DFT results

When CsLi2Sb (space group Pmmn, orthorhombic) is calculated with r2SCAN+rVV10 shifted to the HSE06 gap, the refractive index along the a axis at 589 nm is 2.85, the refractive index nb at 589 nm is 3.23 and the index of refraction along c at a wavelength of 589 nm is 3.06.
We ran r2SCAN on Ca2Pd5Zn2Ga (space group P4/mbm, tetragonal) and found that its Fermi-level DOS projected onto Ca 3d orbitals (per eV per Ca atom) is 0.22, its Fermi-level DOS projected onto Pd 4d orbitals (per eV per Pd atom) is 0.16, its Fermi-level DOS projected onto Zn 3d orbitals (per eV per Zn atom) is 0.006, its Fermi-level DOS projected onto Ga 4s orbitals (per eV per Ga atom) is 0.085 and its Fermi-level DOS projected onto Ga 4p orbitals (per eV per Ga atom) is 0.63.
We ran r2SCAN on LaPdSbO6 (space group P-31c, trigonal) and found that its average atomic basin volume of lanthanum from Bader analysis is 19.3 Å^3, its average atomic basin volume of palladium from Bader analysis is 10.9 Å^3, its average atomic basin volume of antimony from Bader analysis is 9.0 Å^3 and its average atomic basin volume of oxygen from Bader analysis is 14.2 Å^3.
When ZrFe4Si2 (space group Pnnm) is calculated with r2SCAN (remark: metallic, and in good metals electrons carry most of the heat), the ratio of bulk modulus to shear modulus is 1.97, the P-wave velocity VP is 6.17 km/s, the shear wave velocity is 3.39 km/s, the mean acoustic wave velocity is 3.78 km/s, the ΘD is 473 K and the κph,min is 1.3 W m-1 K-1.
When Ti4VN4 (space group I4/m, tetragonal) is calculated with HSE06, the calculated VBM–CBM gap is 0.00 eV.
We ran r2SCAN on Ca3NF3 (space group Pm-3m, cubic) and found that its E above hull is 33 meV per atom, its cohesive energy of the solid is 5.03 eV/atom and its theoretical density is 2.91 g/cc.
When Pr2TiO5 (space group Pnma, orthorhombic) is calculated with r2SCAN, the second-order elastic constant C11 is 179 GPa, the second-order elastic constant C12 is 90.6 GPa, the second-order elastic constant C13 is 105 GPa, the second-order elastic constant C22 is 229 GPa, the second-order elastic constant C23 is 111 GPa and the second-order elastic constant C33 is 188 GPa.
When C14H14O6 (space group P-1) is calculated with r2SCAN+rVV10, the average volume per atom is 8.9 Å3/atom.
When HfTaNi6 (space group P-6m2) is calculated with r2SCAN, the (ρλ)_max (worst transport axis) is 35.3 ×10⁻¹⁶ Ω m².
When AgPdV2S4 (space group P-3m1, trigonal) is calculated with r2SCAN, the formation energy from the elements is -0.81 eV/atom.
We ran r2SCAN+U on Ca2BiCrO6 (space group Cmc21, orthorhombic) and found that its ratio of bulk modulus to shear modulus is 2.22, its P-wave velocity VP is 4.85 km/s, its shear wave velocity is 2.57 km/s, its mean acoustic wave velocity is 2.88 km/s, its ΘD is 351 K and its κph,min is 0.93 W m-1 K-1.
We ran r2SCAN on YAgSi (space group Pnma, orthorhombic) and found that its (ρλ)_max (worst transport axis) is 214 ×10⁻¹⁶ Ω m².
When Cu6Ag (space group I4/mmm, tetragonal) is calculated with r2SCAN, the average volume per atom is 12.3 Å3/atom.
We ran r2SCAN on Ra2SrUO6 (space group P21/c, monoclinic) and found that its formation energy from the elements is -3.29 eV/atom.
When Zn3In2Se6 (space group P3m1) is calculated with HSE06, the calculated smallest direct band-gap energy Eg,dir is 0.40 eV, the calculated E_gap with SO coupling is 0.28 eV and the calculated direct band gap with SOC is 0.28 eV.
When Cs2CaPuBr6 (space group Fm-3m, cubic) is calculated with r2SCAN+U, the spin splitting between the valence band edges is 4.15 eV and the CBM offset between the two spin channels is 0.12 eV.
When CaCuGa2 (space group Cmcm, orthorhombic) is calculated with r2SCAN, the bulk modulus B0 is 56 GPa.
We ran r2SCAN+U on Sr5Mn5O13 (space group P4/m, tetragonal) and found that its second-order elastic constant C11 is 218 GPa, its second-order elastic constant C12 is 74.3 GPa, its second-order elastic constant C13 is 86.7 GPa, its second-order elastic constant C33 is 285 GPa, its second-order elastic constant C44 is 96.5 GPa and its second-order elastic constant C66 is 86.7 GPa.
When KHgCrCl6 (space group P-31c, trigonal) is calculated with HSE06, the max. abs. magnetic moment per Cr atom (within atomic spheres) is 2.77 μB.
We ran r2SCAN on La2Cu4AgGe3 (space group P-4m2) and found that its Vzz at the La nucleus is 3.89 ×10²¹ V/m², its electric field gradient asymmetry η at the lanthanum nucleus is 0.89, its La NQCC (absolute value) is 19.4 MHz, its highest-frequency La NQR line is 3.79 MHz, its Vzz at the Ag nucleus is 11.4 ×10²¹ V/m² and its electric field gradient asymmetry η at the silver nucleus is 0.00.
When La3Fe (space group Cmcm, orthorhombic) is calculated with r2SCAN, the magnetic moment per atom is 0.00 μB per atom.
When Zr3RhIrIn3 (space group P-6, hexagonal) is calculated with r2SCAN, the calculated VBM–CBM gap is 0.00 eV.
When TiRuCl6 (space group P31m, trigonal) is calculated with r2SCAN+U+rVV10, the in-plane (ab) electron effective mass is 13 m₀ and the electron effective mass along c is 1.4 m₀.
When SrSnSe2 (space group P21/m) is calculated with r2SCAN+rVV10, the average atomic basin volume of strontium from Bader analysis is 19.3 Å^3, the average atomic basin volume of tin from Bader analysis is 25.4 Å^3 and the average atomic basin volume of selenium from Bader analysis is 36.1 Å^3.
When TlCaFeCl5 (space group C2/c, monoclinic) is calculated with r2SCAN+U+rVV10, the electron effective mass along a direction 8° from [001] is 19 m₀.
We ran HSE06 on InBS2 (space group R-3m, rhombohedral) and found that its calculated VBM–CBM gap is 2.21 eV.
When TcBe22 (space group Fd-3m) is calculated with r2SCAN, the volume-normalised absorption cross-section of a small spherical particle in water over 400–700 nm is 12 μm²/μm³ and the volume-normalised absorption cross-section of a small spherical particle in water over 700–1350 nm is 4.8 μm²/μm³.
We ran r2SCAN on Y7Ni5In6Ge3 (space group P-6) and found that its Fermi-level DOS projected onto Y 4d orbitals (per eV per Y atom) is 0.44, its Fermi-level DOS projected onto Ni 3d orbitals (per eV per Ni atom) is 0.27, its Fermi-level DOS projected onto In 5s orbitals (per eV per In atom) is 0.017, its Fermi-level DOS projected onto In 5p orbitals (per eV per In atom) is 0.27, its Fermi-level DOS projected onto Ge 4s orbitals (per eV per Ge atom) is 0.010 and its Fermi-level DOS projected onto Ge 4p orbitals (per eV per Ge atom) is 0.19.
We ran r2SCAN+rVV10 on In2SnTe4 (space group I-4) and found that its average atomic basin volume of indium from Bader analysis is 23.4 Å^3, its average atomic basin volume of tin from Bader analysis is 28.8 Å^3 and its average atomic basin volume of tellurium from Bader analysis is 42.9 Å^3.
When Au5Cd8 (space group I-43m) is calculated with r2SCAN, the average atomic basin volume of gold from Bader analysis is 21.6 Å^3 and the average atomic basin volume of cadmium from Bader analysis is 17.7 Å^3.
We ran r2SCAN on Ca5Mg2Ga (space group Pbam, orthorhombic) and found that its average atomic basin volume of calcium from Bader analysis is 19.2 Å^3, its average atomic basin volume of magnesium from Bader analysis is 53.7 Å^3 and its average atomic basin volume of gallium from Bader analysis is 54.3 Å^3.
When Ru2Ga (space group I4/mmm) is calculated with r2SCAN, the Fermi-level DOS projected onto Ru 4d orbitals (per eV per Ru atom) is 0.87, the Fermi-level DOS projected onto Ga 4s orbitals (per eV per Ga atom) is 0.017 and the Fermi-level DOS projected onto Ga 4p orbitals (per eV per Ga atom) is 0.092.